Compound  Symmetry  Method  Remark  Formation energy [eV per atom]
TiPd2  I4/mmm  DFT (r2SCAN)  -  -0.66
ScRhCu2  P4/mmm  DFT-PBEsol  -  -0.46
Ga4BP4Sb  R3m  hybrid DFT (HSE06)  -  -0.17
Po3TeSe8  C2  r2SCAN+D3(BJ)  -  -0.05
ScZrP  P4/nmm  DFT (r2SCAN)  -  -1.12
CdLaAuGa  F-43m  DFT (LDA)  -  -0.55
RaSnF6  R-3  r2SCAN+SOC  -  -3.35
Li3Hg2In3Te8  P-4  DFT-PBEsol  -  -0.47
Be3Hg2ZnS6  P3m1  DFT (r2SCAN)  -  -0.74
Ga6P3As2Sb  P3m1  DFT-PBEsol  -  -0.28
CaAuSi3  I4mm  DFT-PBEsol  -  -0.41
Mg2LaAg2  I4/mmm  vdW-DF-cx  doubtful: it includes the strain energy of another functional's geometry  -0.21
Cd2Hg3ZnS6  Cm  DFT (r2SCAN)  -  -0.54
CaAgO2  P4/mmm  hybrid DFT (HSE06)  -  -1.36
TiGaSb  P4/nmm  PET-OMat-S (machine-learned potential)  -  -0.32
Cs2PbClI3Br2  Fmm2  DFT (r2SCAN)  -  -1.31
Au3SeF2  Immm  r2SCAN+SOC  -  -0.39
kesterite-type Li2CuPS4  -  hybrid DFT (HSE06)  -  -0.83
In4Al2NSbAs4  Pm  DFT (r2SCAN)  -  -0.26
CsAlBiH  P3m1  hybrid DFT (HSE06)  -  -0.34
Cs3Ga3SbAs2H3  R3  PET-MAD-S 1.6 (machine-learned potential)  -  -0.46
In4Ga2Sb5As  P3m1  PBEsol+D3  -  -0.09
TaAl5  Cm  GAM  -  -0.11
TaSi5C6  P3m1  rSCAN  doubtful: it includes the strain energy of another functional's geometry  -0.19
MgZn4O5  I4/m  RPA@r2SCAN  -  -1.93
Be2Si2N3Sb  C2  hybrid DFT (HSE06)  doubtful: it includes the strain energy of another functional's geometry  -0.62
PbTi2O5  Pmmn  BEEF-vdW  -  -2.66
ZrTi3C4  I4/mmm  r2SCAN+D3(BJ)-ATM  -  -0.99
Ga2BiSbS4  P2  PET-OMat-S (machine-learned potential)  -  -0.36
WTeO6  R-3  DFT (r2SCAN)  -  -1.60
Ag5Si  P-62m  SevenNet-l3i5 (machine-learned potential)  -  0.10
Pd3Se2  R32  rSCAN  doubtful: it includes the strain energy of another functional's geometry  -0.30